DFT results

Formula  Symmetry  Theory  Phonon energy at 50% accumulation of the 77 K electrical resistivity [meV]
MoAl5  No. 182  r2SCAN  23
Zr2GeSiTe2  No. 115  r2SCAN  16